Simulation summary

tetragonal Al2CaTe4 (I422, No. 97), (100) surface plane, 16.0 Å film
functional: r2SCAN
surface energy σ: 0.2 J/m2